Relaxed structures from a DFT study of interstitial Ni at the Ga core of the perfect 60° dislocation in GaP (F-43m)

They can include metastable forms and reference structures, such as a clean host or a free molecule. Learned potentials proposed many of the starting structures, and made any amorphous part.

The defect in the dipole's cell (Ga288NiP288, charge -1, net moment 1 μB), relaxed in r2SCAN:
577
Lattice="18.2202 -18.9769 -0.8794 21.7806 18.9769 0.4988 0 0 15.4207" pbc="T T T"
P 23.869 -0.402 -0.175
Ga 26.019 0.479 -0.192
P 22.121 -3.559 0.012
Ga 17.614 -2.767 -0.009
Ga 24.339 -2.748 0.027
P 20.067 -6.719 0.148
Ga 22.284 -5.927 0.132
P 15.465 -3.607 0.07
P 19.863 -16.21 0.183
Ga 15.522 -15.409 0.239
Ga 22.149 -15.412 0.186
P 22.303 -13.039 0.216
Ga 24.575 -12.276 0.236
Ga 17.874 -12.245 0.241
P 17.91 -9.884 0.244
P 24.622 -9.88 0.217
Ga 20.124 -9.085 0.204
P 26.876 -6.647 0.199
Ga 15.632 -5.954 0.203
P 29.155 -3.29 0.194
P 15.66 -13.05 0.297
Ga 26.876 -9.069 0.258
Ga 29.128 -5.748 0.262
P 10.659 -0.661 0.266
Ga 13.522 -9.123 0.356
P 13.466 -6.795 0.359
Ga 11.183 -2.931 0.385
Ga 31.603 -2.638 0.445
P 11.326 -9.905 0.477
Ga 9.104 -6.136 0.585
P 38.912 -0.421 0.61
P 32.281 -0.316 0.608
Ga 34.609 0.46 0.632
Ni 30.037 0.877 0.603
P 6.882 -6.791 0.689
P 9.094 -3.847 0.705
Ga 4.982 -2.752 0.839
P 35.077 2.788 0.795
Ga 30.904 3.768 0.942
Ga 33.114 6.757 0.917
P 5.522 -0.432 1.031
Ga 7.87 0.297 1.043
Ga 1.187 0.421 0.996
P 30.894 6.078 1.011
P 8.492 2.631 1.108
P 28.838 2.758 1.079
Ga 28.666 9.871 1.12
Ga 10.912 3.32 1.236
P 10.881 5.777 1.217
Ga 26.5 6.799 1.208
P 13.131 9.089 1.239
P 26.46 9.125 1.22
P 24.339 5.937 1.319
Ga 13.126 6.663 1.289
P 19.874 9.078 1.333
Ga 15.388 9.878 1.304
Ga 22.092 9.881 1.309
P 22.146 12.244 1.332
P 15.45 12.27 1.301
Ga 17.722 13.035 1.344
Ga 24.362 13.061 1.294
P 15.621 2.729 1.421
Ga 24.48 3.58 1.401
P 17.694 5.915 1.367
Ga 19.914 6.71 1.366
P 17.922 15.404 1.394
P 24.534 15.419 1.369
Ga 20.209 16.214 1.407
P 13.86 -0.512 1.503
P 22.317 2.752 1.475
Ga 17.838 3.543 1.453
Ga 16.009 0.37 1.603
P 20.508 -0.424 1.691
Ga 22.675 0.402 1.691
P 27.151 -0.35 1.813
P 18.752 -3.573 1.94
Ga 20.939 -2.77 1.91
P 25.557 -3.524 1.996
Ga 14.343 -2.812 1.979
Ga 18.798 -15.406 2.12
Ga 21.197 -12.246 2.145
P 21.242 -9.876 2.135
Ga 23.481 -9.091 2.135
P 16.742 -6.741 2.131
P 23.44 -6.713 2.075
Ga 18.932 -5.932 2.067
Ga 25.674 -5.899 2.104
Ga 27.804 -2.648 2.054
P 16.556 -16.23 2.152
P 18.958 -13.042 2.162
Ga 14.604 -12.235 2.24
P 27.997 -9.912 2.204
Ga 16.81 -9.092 2.176
P 30.262 -6.606 2.219
P 14.616 -9.897 2.269
Ga 12.367 -6.037 2.303
Ga 32.554 -5.879 2.341
P 12.253 -3.717 2.29
Ga 10.22 -9.17 2.426
P 32.718 -3.493 2.374
Ga 35.068 -2.746 2.442
P 10.197 -6.863 2.485
P 35.616 -0.415 2.538
Ga 37.89 0.403 2.546
Ga 5.843 -5.974 2.641
Ga 31.539 0.723 2.602
P 5.93 -3.635 2.741
Ga 8.142 -2.973 2.672
Ga 29.086 0.51 2.74
Ga 34.114 3.66 2.757
P 34.183 5.984 2.827
P 2.213 -0.401 2.923
P 31.91 3.007 2.876
P 8.761 -0.706 2.996
Ga 4.504 0.41 2.957
P 5.017 2.75 2.992
Ga 7.368 3.475 3.03
Ga 27.718 3.636 3.038
Ga 29.789 6.807 2.958
P 29.768 9.122 3.021
P 7.468 5.874 3.051
P 27.615 5.984 3.074
Ga 9.752 6.631 3.124
Ga 12.007 9.935 3.147
P 12.172 2.612 3.203
P 14.303 5.889 3.239
Ga 23.234 6.729 3.246
P 16.519 9.081 3.241
P 23.185 9.086 3.229
Ga 25.38 9.905 3.161
P 25.412 12.247 3.206
Ga 12.618 0.24 3.322
P 25.591 2.753 3.315
Ga 14.409 3.497 3.308
P 21.038 5.92 3.298
Ga 16.543 6.698 3.282
Ga 18.76 9.868 3.26
P 18.823 12.24 3.271
Ga 21.065 13.041 3.269
P 21.261 15.405 3.328
Ga 23.51 16.237 3.312
P 19 2.749 3.405
Ga 21.191 3.556 3.386
P 17.186 -0.426 3.579
Ga 19.361 0.393 3.585
P 23.765 -0.438 3.669
Ga 25.904 0.396 3.655
Ga 17.614 -2.768 3.847
P 15.465 -3.607 3.926
P 22.102 -3.578 3.868
Ga 24.314 -2.766 3.879
P 19.864 -16.211 4.041
Ga 22.15 -15.413 4.043
P 20.058 -6.729 4.004
Ga 22.274 -5.941 3.988
P 29.165 -3.27 4.043
Ga 15.514 -15.418 4.093
P 22.304 -13.039 4.072
Ga 17.868 -12.251 4.097
Ga 24.576 -12.276 4.093
P 17.904 -9.891 4.099
P 24.623 -9.879 4.072
Ga 20.118 -9.093 4.06
Ga 26.877 -9.065 4.114
P 26.878 -6.643 4.054
Ga 15.631 -5.954 4.058
Ga 29.13 -5.732 4.119
P 10.659 -0.662 4.12
P 15.655 -13.059 4.152
Ga 13.522 -9.121 4.212
P 13.466 -6.793 4.214
Ga 11.182 -2.932 4.239
P 11.326 -9.896 4.333
Ga 31.648 -2.612 4.295
Ga 9.103 -6.138 4.439
P 6.881 -6.796 4.542
P 38.906 -0.42 4.475
P 32.361 -0.319 4.493
Ga 34.628 0.413 4.488
P 9.093 -3.848 4.559
Ga 4.982 -2.752 4.694
P 35.081 2.755 4.65
Ga 30.874 3.818 4.843
Ga 33.113 6.769 4.775
P 5.522 -0.433 4.887
Ga 7.87 0.297 4.898
Ga 1.183 0.42 4.857
P 30.889 6.114 4.874
P 8.492 2.631 4.963
P 28.712 3.05 5.038
Ga 26.516 6.761 5.028
Ga 28.666 9.865 4.97
Ga 10.913 3.321 5.091
P 10.882 5.778 5.072
Ga 13.127 6.663 5.144
P 13.132 9.09 5.093
P 26.467 9.098 5.059
Ga 24.363 13.06 5.15
Ga 29.093 0.758 5.239
Ga 24.484 3.579 5.224
P 17.695 5.915 5.223
P 24.342 5.933 5.165
Ga 19.915 6.71 5.22
P 19.875 9.078 5.188
Ga 15.388 9.882 5.159
Ga 22.093 9.88 5.163
P 22.146 12.244 5.187
P 15.449 12.275 5.157
Ga 17.721 13.039 5.199
P 24.534 15.418 5.225
P 15.623 2.729 5.277
P 22.32 2.749 5.327
Ga 17.839 3.543 5.309
P 17.917 15.409 5.251
Ga 20.205 16.215 5.265
P 13.861 -0.511 5.359
Ga 16.01 0.37 5.461
P 20.501 -0.425 5.561
P 27.101 -0.321 5.629
Ga 22.666 0.399 5.564
P 18.748 -3.576 5.797
P 25.56 -3.513 5.845
Ga 14.344 -2.811 5.835
Ga 20.935 -2.772 5.767
P 23.441 -6.711 5.93
Ga 18.929 -5.936 5.923
Ga 27.802 -2.606 5.888
P 16.553 -16.232 6.007
Ga 18.796 -15.407 5.976
P 18.957 -13.043 6.017
Ga 21.196 -12.247 6
P 21.242 -9.876 5.99
Ga 16.804 -9.098 6.031
Ga 23.482 -9.089 5.99
P 16.739 -6.746 5.986
Ga 25.676 -5.89 5.957
Ga 14.59 -12.249 6.092
P 14.61 -9.907 6.123
P 27.998 -9.912 6.059
P 30.263 -6.606 6.071
P 12.254 -3.713 6.146
Ga 12.369 -6.033 6.158
Ga 32.554 -5.875 6.199
P 32.714 -3.49 6.242
Ga 10.223 -9.16 6.283
P 10.199 -6.855 6.341
Ga 35.063 -2.749 6.307
P 35.608 -0.421 6.42
Ga 37.882 0.401 6.417
Ga 31.234 0.649 6.379
Ga 5.843 -5.976 6.493
Ga 8.142 -2.974 6.527
P 5.931 -3.636 6.595
Ga 34.072 3.622 6.588
P 31.879 2.913 6.7
P 34.169 5.956 6.675
P 8.762 -0.706 6.85
P 2.213 -0.402 6.78
Ga 4.504 0.409 6.813
P 5.018 2.749 6.848
Ga 29.792 6.834 6.827
Ga 7.369 3.475 6.885
P 7.469 5.874 6.907
P 29.771 9.143 6.882
Ga 27.634 3.777 6.962
P 27.593 6.087 6.979
Ga 9.753 6.631 6.979
Ga 12.008 9.935 7
Ga 25.387 9.89 7.006
P 12.173 2.613 7.058
P 14.304 5.89 7.095
Ga 16.544 6.699 7.136
Ga 23.24 6.726 7.098
P 16.519 9.083 7.096
P 23.189 9.083 7.081
Ga 18.761 9.869 7.114
P 18.823 12.241 7.126
P 25.415 12.237 7.056
Ga 21.065 13.04 7.123
Ga 12.619 0.241 7.177
P 25.56 2.808 7.186
Ga 14.41 3.498 7.164
Ga 21.197 3.558 7.239
P 21.042 5.92 7.153
P 21.26 15.404 7.183
Ga 23.509 16.236 7.167
P 19.005 2.75 7.262
P 17.184 -0.426 7.439
Ga 19.357 0.394 7.449
P 23.831 -0.406 7.528
Ga 25.969 0.483 7.484
P 22.114 -3.564 7.723
Ga 17.614 -2.767 7.704
Ga 24.328 -2.747 7.728
Ga 22.28 -5.931 7.841
P 15.465 -3.607 7.782
P 19.865 -16.211 7.894
Ga 15.501 -15.421 7.941
Ga 22.151 -15.413 7.898
P 22.304 -13.039 7.927
Ga 17.865 -12.252 7.95
Ga 24.576 -12.276 7.947
P 24.623 -9.879 7.927
Ga 20.12 -9.089 7.914
P 20.063 -6.723 7.859
P 26.877 -6.644 7.906
Ga 15.631 -5.955 7.914
P 29.157 -3.282 7.883
P 15.651 -13.061 8.005
P 17.905 -9.89 7.954
Ga 26.877 -9.066 7.968
Ga 29.128 -5.739 7.967
P 10.659 -0.66 7.976
Ga 13.522 -9.123 8.065
P 13.467 -6.795 8.069
Ga 11.184 -2.929 8.095
P 11.327 -9.901 8.186
Ga 31.614 -2.614 8.156
Ga 9.104 -6.133 8.295
P 38.907 -0.423 8.337
P 32.219 -0.29 8.3
Ga 34.534 0.422 8.325
P 6.882 -6.786 8.4
P 9.094 -3.844 8.415
Ga 4.982 -2.754 8.548
P 35.061 2.754 8.492
Ga 33.115 6.762 8.622
P 5.524 -0.434 8.742
Ga 1.184 0.42 8.715
Ga 30.902 3.796 8.651
P 30.894 6.097 8.722
Ga 7.871 0.297 8.753
P 8.493 2.631 8.818
Ga 28.666 9.878 8.832
P 28.735 3.03 8.859
Ga 10.913 3.321 8.947
P 10.882 5.778 8.927
Ga 26.497 6.809 8.925
P 13.132 9.09 8.947
P 26.46 9.133 8.935
P 24.336 5.95 9.034
Ga 13.127 6.664 8.999
P 19.876 9.079 9.043
Ga 15.388 9.881 9.014
Ga 22.095 9.879 9.017
P 22.147 12.242 9.041
P 15.45 12.274 9.012
Ga 24.365 13.055 9
P 15.625 2.73 9.133
Ga 24.466 3.598 9.105
P 17.697 5.916 9.078
Ga 19.917 6.711 9.075
Ga 17.722 13.037 9.057
P 17.918 15.405 9.111
P 24.535 15.414 9.078
Ga 20.205 16.212 9.122
P 13.861 -0.51 9.215
P 22.314 2.753 9.191
Ga 17.842 3.544 9.165
Ga 16.009 0.371 9.319
P 20.521 -0.419 9.416
Ga 22.692 0.405 9.414
P 27.148 -0.333 9.454
Ga 20.942 -2.767 9.623
Ga 29.061 0.879 9.62
P 18.755 -3.571 9.653
P 25.57 -3.506 9.698
Ga 14.344 -2.81 9.691
Ga 27.827 -2.641 9.746
Ga 18.795 -15.407 9.826
P 21.244 -9.873 9.844
Ga 23.484 -9.086 9.844
P 16.743 -6.741 9.841
P 23.446 -6.704 9.784
Ga 18.933 -5.931 9.778
Ga 25.682 -5.888 9.81
P 16.551 -16.232 9.852
P 18.956 -13.042 9.869
Ga 14.598 -12.242 9.946
Ga 21.196 -12.245 9.854
P 27.997 -9.912 9.914
Ga 16.808 -9.094 9.886
P 30.262 -6.608 9.924
P 14.614 -9.902 9.978
Ga 12.369 -6.033 10.013
P 12.254 -3.713 10.001
Ga 10.226 -9.161 10.136
Ga 32.553 -5.877 10.053
P 32.708 -3.489 10.092
P 10.2 -6.856 10.195
Ga 35.056 -2.749 10.16
P 35.562 -0.412 10.251
Ga 37.857 0.403 10.261
Ga 31.348 0.686 10.287
Ga 5.843 -5.971 10.352
Ga 8.142 -2.972 10.383
Ga 34.099 3.64 10.439
P 5.931 -3.633 10.452
P 34.176 5.969 10.529
P 2.216 -0.404 10.634
P 31.902 2.954 10.55
P 8.762 -0.705 10.706
Ga 4.506 0.409 10.668
P 5.018 2.749 10.703
Ga 7.368 3.475 10.74
Ga 29.803 6.829 10.676
P 29.774 9.139 10.734
Ga 27.669 3.748 10.831
P 7.469 5.874 10.762
P 27.61 6.065 10.834
Ga 9.753 6.631 10.834
P 12.173 2.613 10.913
P 14.304 5.89 10.949
P 23.185 9.09 10.942
Ga 12.008 9.933 10.855
Ga 25.379 9.91 10.877
P 25.412 12.251 10.918
Ga 12.617 0.241 11.032
P 25.58 2.806 11.043
Ga 14.409 3.498 11.018
P 21.039 5.922 11.012
Ga 16.544 6.698 10.991
Ga 23.232 6.734 10.964
P 16.519 9.082 10.95
Ga 18.761 9.868 10.97
P 18.825 12.239 10.982
Ga 21.067 13.039 10.979
P 21.263 15.402 11.039
Ga 23.511 16.234 11.021
P 19.004 2.751 11.12
Ga 21.195 3.559 11.103
P 17.192 -0.423 11.293
Ga 19.368 0.396 11.303
P 23.866 -0.405 11.381
Ga 26.008 0.487 11.355
P 15.467 -3.604 11.637
P 22.122 -3.558 11.578
Ga 17.617 -2.765 11.558
Ga 24.341 -2.748 11.588
P 19.86 -16.21 11.748
P 20.067 -6.718 11.714
Ga 22.285 -5.926 11.696
Ga 15.522 -15.416 11.792
Ga 22.148 -15.412 11.752
P 22.303 -13.039 11.781
Ga 24.575 -12.276 11.802
Ga 17.872 -12.247 11.804
P 17.909 -9.885 11.809
P 24.623 -9.878 11.782
Ga 20.124 -9.085 11.769
Ga 26.876 -9.068 11.823
P 26.876 -6.645 11.762
Ga 15.634 -5.952 11.768
Ga 29.129 -5.753 11.825
P 29.155 -3.293 11.751
P 10.659 -0.661 11.831
P 15.658 -13.056 11.859
Ga 13.526 -9.119 11.92
P 13.469 -6.791 11.924
Ga 11.183 -2.93 11.95
P 11.33 -9.895 12.041
Ga 31.6 -2.653 12.017
Ga 9.105 -6.135 12.15
P 38.898 -0.42 12.178
P 32.24 -0.325 12.176
Ga 34.569 0.429 12.196
P 6.883 -6.79 12.255
P 9.094 -3.846 12.27
P 35.084 2.762 12.341
Ga 4.983 -2.752 12.405
Ga 30.91 3.807 12.509
Ga 33.12 6.769 12.477
P 5.525 -0.433 12.597
Ga 7.872 0.297 12.609
Ga 1.179 0.421 12.562
P 30.898 6.105 12.58
P 8.493 2.631 12.673
P 28.769 2.987 12.74
Ga 28.668 9.872 12.686
Ga 10.913 3.321 12.802
P 10.882 5.777 12.782
Ga 26.505 6.797 12.777
P 13.132 9.089 12.802
P 26.463 9.124 12.787
P 17.694 5.916 12.933
P 24.341 5.945 12.888
Ga 13.127 6.663 12.854
Ga 19.913 6.711 12.932
P 19.874 9.078 12.899
Ga 15.388 9.88 12.869
Ga 22.091 9.881 12.876
P 22.147 12.244 12.898
P 15.449 12.273 12.866
Ga 17.721 13.038 12.91
Ga 24.362 13.063 12.861
P 24.535 15.419 12.936
P 15.621 2.73 12.987
P 22.328 2.753 13.047
Ga 17.837 3.544 13.02
Ga 24.486 3.594 12.973
P 17.915 15.408 12.963
Ga 20.204 16.213 12.974
P 13.859 -0.511 13.068
Ga 16.007 0.371 13.17
P 20.536 -0.416 13.267
P 27.19 -0.319 13.335
Ga 22.712 0.407 13.271
P 18.758 -3.567 13.507
Ga 14.344 -2.81 13.545
Ga 20.947 -2.764 13.477
P 23.448 -6.702 13.64
Ga 18.936 -5.927 13.633
P 25.578 -3.501 13.559
Ga 27.835 -2.634 13.621
P 16.549 -16.228 13.714
Ga 18.795 -15.405 13.684
P 18.958 -13.04 13.726
Ga 21.198 -12.243 13.71
P 21.245 -9.871 13.699
Ga 16.814 -9.086 13.741
Ga 23.485 -9.084 13.7
P 16.747 -6.736 13.696
Ga 25.685 -5.885 13.668
Ga 14.614 -12.226 13.802
P 14.621 -9.89 13.834
P 27.997 -9.914 13.769
P 30.261 -6.612 13.783
Ga 29.036 0.937 13.838
Ga 12.37 -6.033 13.868
Ga 32.553 -5.885 13.909
P 12.254 -3.713 13.856
Ga 10.227 -9.161 13.993
P 32.708 -3.497 13.95
Ga 35.059 -2.75 14.016
P 10.201 -6.856 14.051
P 35.586 -0.413 14.112
Ga 37.875 0.405 14.115
Ga 31.516 0.744 14.111
Ga 5.843 -5.974 14.207
Ga 8.142 -2.973 14.238
P 5.931 -3.635 14.307
Ga 34.159 3.679 14.286
P 31.972 3.008 14.39
P 34.194 5.997 14.385
P 2.214 -0.4 14.485
Ga 4.505 0.41 14.52
Ga 29.806 6.831 14.536
P 8.762 -0.706 14.562
P 5.016 2.75 14.557
Ga 7.367 3.475 14.595
P 7.468 5.874 14.616
P 29.776 9.14 14.591
Ga 27.709 3.762 14.712
P 27.613 6.072 14.692
Ga 9.752 6.63 14.689
Ga 12.007 9.93 14.711
Ga 25.38 9.905 14.728
P 12.172 2.612 14.768
P 14.302 5.89 14.805
Ga 16.542 6.698 14.847
Ga 23.233 6.73 14.818
P 16.518 9.081 14.806
P 23.185 9.087 14.796
Ga 18.759 9.868 14.825
P 18.824 12.239 14.835
P 25.412 12.247 14.772
Ga 21.065 13.041 14.834
Ga 12.618 0.24 14.887
P 25.606 2.809 14.903
Ga 14.408 3.498 14.874
P 21.038 5.92 14.864
P 21.263 15.404 14.891
Ga 23.511 16.237 14.877
P 19.002 2.75 14.971
Ga 21.193 3.558 14.954
P 17.187 -0.426 15.141
Ga 19.361 0.394 15.148
